compound & space group & case & method & formation energy [eV] \\
\hline
BaAu2Bi2 & P21/m & neutral Bi vacancy, Bi-rich & r2SCAN+rVV10 & 0.9 \\
MgAl2O4 spinel & Fd-3m & neutral O vacancy, O-rich & r2SCAN+U & 7.4 \\